optB88-vdW//rev-vdW-DF2 run on MoO(C₂H₄)F₃* dissociation into MoOF₃* and C₂H₄* on Mo(110) (remark: the same calculation in rev-vdW-DF2 missed its lab check) finished: activation barrier from the adsorbed reactant = 0.21 eV
RPBE//rev-vdW-DF2 run on cyclo[CH₂CH₂CH₂CH₂CH₂CH]* → cyclo[CH₂CH₂CH₂CH₂CHCH]* + H* on Rh(111) finished: activation barrier from the adsorbed reactant = 0.51 eV
r2SCAN+rVV10//rev-vdW-DF2 run on H atom transfer from adsorbed CHOH to the Al-terminated θ-CuAl₂(001) surface, leaving HCO* (remark: the same calculation in rev-vdW-DF2 missed its lab check) finished: activation barrier from the adsorbed reactant = 0.82 eV
r2SCAN+rVV10//rev-vdW-DF2 run on the reaction Ru(cyclo[CCHCHCHCHCH])* → Ru* + cyclo[CCHCHCHCHCH]* on Ru(0001) (remark: the same calculation in rev-vdW-DF2 missed its lab check) finished: activation barrier from the adsorbed reactant = 0.43 eV
r2SCAN+rVV10//rev-vdW-DF2 run on the reaction CH3CH2CH3* → CH3CH2CH2* + H* on Co/Si-terminated CoSi(100) (remark: the same calculation in rev-vdW-DF2 missed its lab check; the slab's lower magnetic state isn't used) finished: activation barrier from the adsorbed reactant = 0.68 eV, energy of the transition state relative to the gas-phase reactant = 0.14 eV
optB88-vdW//rev-vdW-DF2 run on conversion of Ta(NH₃)F₄* to Ta(NH₂)(HF)F₃* on N-terminated ε-TaN(101̄1) (remark: the same calculation in rev-vdW-DF2 missed its lab check; only an estimate, as no saddle converged) finished: activation barrier from the adsorbed reactant = 2.30 eV
optB88-vdW//rev-vdW-DF2 run on cyclo[C(CH₂CH₃)(SiCl)CHCHCHCH](ad) → C2H5C5H4(ad) + SiCl(ad) step on the mixed Ru/Si termination of CsCl-type RuSi(110) (remark: the same calculation in rev-vdW-DF2 missed its lab check) finished: activation barrier from the adsorbed reactant = 0.61 eV
RPBE//rev-vdW-DF2 run on CFO(ads) → CO(ads) + F(ads) on the Co(0001) surface finished: activation barrier from the adsorbed reactant = 0.29 eV
optB88-vdW//rev-vdW-DF2 run on surface decomposition of SiI₂CH₃* to SiICH₃* + I* on the Si termination of tetragonal-phase MoSi₂(112) (remark: the same calculation in rev-vdW-DF2 missed its lab check) finished: activation barrier from the adsorbed reactant = 0.43 eV
RPBE//rev-vdW-DF2 run on elementary step *WBr → *W + *Br on the Si-terminated tetragonal WSi₂(112) surface finished: activation barrier from the adsorbed reactant = 1.29 eV
r2SCAN+rVV10//rev-vdW-DF2 run on *MoO₂(NH)Br → *MoO₂Br + *NH on β-Mo₂N(001) (Mo/N-terminated) (remark: the same calculation in rev-vdW-DF2 missed its lab check; the program warned about an electronic state) finished: activation barrier from the adsorbed reactant = 1.26 eV
optB88-vdW//rev-vdW-DF2 run on the reaction Al(CH3)I2* → AlI2* + CH3* on Al-terminated γ-TiAl(110) (remark: the same calculation in rev-vdW-DF2 missed its lab check) finished: activation barrier from the adsorbed reactant = 0.30 eV, energy of the transition state relative to the gas-phase reactant = -1.60 eV
RPBE//rev-vdW-DF2 run on the reaction BHOC(CH3)(CHC(CH3)(O))* → acac* + BH* on Ir(111), acac: acetylacetonate finished: activation barrier from the adsorbed reactant = 0.65 eV
optB88-vdW//rev-vdW-DF2 run on reaction Al(CH3CH(CH2)CH3)(EtCp)* → Al(CH3CH(CH2)CH3)* + (EtCp)* on Al/Ni-terminated NiAl(110) (remark: the same calculation in rev-vdW-DF2 missed its lab check) finished: activation barrier from the adsorbed reactant = 0.53 eV
RPBE//rev-vdW-DF2 run on reaction Si2H6* → SiH3SiH2* + H* on Si-terminated CoSi2(111) precovered with 3.6 CO per nm², surface cell area 1.12 nm² (remark: the reactant is unbound in this method, so this means little) finished: activation barrier from the adsorbed reactant = 0.86 eV
r2SCAN+rVV10//rev-vdW-DF2 run on the reaction CH2CHCH2* → CH2CHCH* + H* on Ni-terminated δ-Ni2Si(100) (axes b < a < c) (remark: the same calculation in rev-vdW-DF2 missed its lab check) finished: activation barrier from the adsorbed reactant = 0.92 eV
optB88-vdW//rev-vdW-DF2 run on the reaction CH3* → CH2* + H* on Al-terminated RuAl(100) (remark: the same calculation in rev-vdW-DF2 missed its lab check) finished: activation barrier from the adsorbed reactant = 2.04 eV
r2SCAN+rVV10//rev-vdW-DF2 run on reaction cyclo[CH(SiCl₂)CHCHCHCH]* → (Cp)* + SiCl₂* on Si-terminated NiSi₂(111) (remark: the same calculation in rev-vdW-DF2 missed its lab check; a much lower path may exist) finished: activation barrier from the adsorbed reactant = 1.71 eV
optB88-vdW//rev-vdW-DF2 run on surface dissociation step CHNH* + * → HCN* + H* on N/Ti-terminated TiN(100) (remark: the same calculation in rev-vdW-DF2 missed its lab check) finished: activation barrier from the adsorbed reactant = 1.61 eV
r2SCAN+rVV10//rev-vdW-DF2 run on reaction Ti(CH3CH(CH3)O)4* → Ti(CH3CH(CH3)O)3(CH3C(CH3)O)* + H* on Al-terminated Al3Ti(110) (remark: the same calculation in rev-vdW-DF2 missed its lab check) finished: activation barrier from the adsorbed reactant = 1.77 eV, energy of the transition state relative to the gas-phase reactant = -1.71 eV
optB88-vdW//rev-vdW-DF2 run on surface reaction SiHCH₃(ad) → CH₃(ad) + SiH(ad) on Si-terminated TiSi₂(021) (C49 phase, axis order a < c < b) (remark: the same calculation in rev-vdW-DF2 missed its lab check) finished: activation barrier from the adsorbed reactant = 1.20 eV
optB88-vdW//rev-vdW-DF2 run on elementary step SiFI₃* + * → SiI₃* + F* on Mo₃Si(110) with Si termination (remark: the same calculation in rev-vdW-DF2 missed its lab check) finished: activation barrier from the adsorbed reactant = 1.54 eV, energy of the transition state relative to the gas-phase reactant = -0.82 eV
optB88-vdW//rev-vdW-DF2 run on the reaction C2H2* → CHC* + H* on Cu(111) (remark: the same calculation in rev-vdW-DF2 missed its lab check) finished: activation barrier from the adsorbed reactant = 1.73 eV, energy of the transition state relative to the gas-phase reactant = 0.40 eV
r2SCAN+rVV10//rev-vdW-DF2 run on the reaction Rh(C2H5)* → Rh* + C2H5* on Al/Rh-terminated RhAl(110) (remark: the same calculation in rev-vdW-DF2 missed its lab check) finished: activation barrier from the adsorbed reactant = 0.86 eV